First-principles data

With DFT-PBEsol, we obtain for SiC (P-6m2, hexagonal) (remark: doubtful: it includes the strain energy of another functional's geometry) an energy per atom referenced to the R3m structure of 1234 meV per atom.